Computed values

According to r2SCAN meta-GGA, orthorhombic Pd6Si (space group Cmcm) has a calculated band gap of 0.00 eV.
At the r2SCAN meta-GGA level, monoclinic GeSeS (space group P2_1/c) shows a density of 3.70 g/cm³, an energy above competing phases of 8 meV/atom and a cohesive energy of 3.47 eV/atom. Measurements on GeSeS (α) find a density of 4 g/cm³.
At the r2SCAN+rVV10 level, a (1 0 2)-oriented orthorhombic BaZn2Sb2 surface (space group Pnma) (remark: perhaps lowered by a distortion) shows a surface energy of 0.65 J/m2.
At the r2SCAN meta-GGA level, Ni5Cu3 (space group R-3m) shows a net moment of 0.34 μB/atom.